Computed values

reaction S(O)H2(g) → H2S(g) + O(g) by B2GP-PLYP-D3(BJ)//ωB97X-D3(BJ) (remark: not checked against measurements) -> bond dissociation energy at 0 K 2.67 eV
O-enriched TiN(001)/monoclinic ZrO2(010)/TiN(001) heterostructure (O excess of 5.5 nm⁻²), Ti atom (bonded to 3 O at 1.91 to 2.05 Å and 3 N at 1.97 to 2.21 Å; bonded to the added N; 0.9 Å outside the electrode's outer plane) at interstitial N (0.7 Å outside the electrode's outer plane) in a stack by DFT (r2SCAN) (remark: one small model of the interface; includes a wider rearrangement of the stack) -> Bader charge of Ti (ground state) 2.19 e
orthorhombic antipolar Hf0.5Zr0.5O2 (space group No. 61, Pbca) containing lutetium on 18.8% of its cation sites and charge-balancing oxygen vacancies on 4.69% of its O sites, cell and ions relaxed to zero stress, single Hf13Zr13Lu6O61 SQS cell by r2SCAN+rVV10 (remark: not checked against measurements; a more distorted form of the stress-free antipolar phase is lower) -> shortest edge of the pseudocubic cell 5.094 Å, middle edge of the pseudocubic cell 5.122 Å, longest edge of the pseudocubic cell 5.195 Å
hydrogenated amorphous silicon carbonitride (a-SiCN:H, 21 at.% H, Si46N32C26H28 cell), reaction Si-C + H2O → Si-OH + H-C of one molecule with one Si-C bond, at one 2.08 Å bond picked as typical, with the attacked Si bonded to 1 H, 1 N and 2 C, and the leaving C to 1 H and 3 Si at angles of 93°, 120° and 138° to the bond, with the molecule beside it, before it reacts by r2SCAN+rVV10 (remark: the glass is a bond-switching model) -> Bader charge of the attacked Si 2.66 e, Bader charge of the leaving C -1.91 e, Bader charge of the molecule's O -1.30 e, Bader charge of the transferred H 0.62 e